β-CuCNS (P63mc) by r2SCAN meta-GGA -> lowest zone-center optical phonon frequency (negative if imaginary) 29.47 1/cm
Y2Sc2GaN5 (R3m) by PET-OMAD-S (machine-learned potential) -> lowest zone-center optical phonon frequency (negative if imaginary) 78.93 1/cm
In3SbP2 (I-4m2), -1.5% biaxial (110) strain at constant perpendicular cell length by DFT (PBE) -> lowest zone-center optical phonon frequency (negative if imaginary) 37.88 1/cm
Mg2AuGe (F-43m) by DFT (PBE) -> lowest zone-center optical phonon frequency (negative if imaginary) 52.27 1/cm
PbTe2O5 (P21/c) by MACE-MPA-0 (machine-learned potential) -> lowest zone-center optical phonon frequency (negative if imaginary) 18.51 1/cm
ordered In0.25Ga0.25Al0.5P (P-42m) by DFT (PBE) -> lowest zone-center optical phonon frequency (negative if imaginary) 80.47 1/cm, mean high-frequency relative permittivity 9.416
ordered In0.5Ga0.5P0.5As0.5 (R3m), (0001) biaxial strain, ε = +0.5% by DFT (PBEsol) -> lowest zone-center optical phonon frequency (negative if imaginary) 52.89 1/cm
ordered Cd0.5Zn0.5 (Fd-3m) by DFT (PBEsol) -> lowest zone-center optical phonon frequency (negative if imaginary) 81.25 1/cm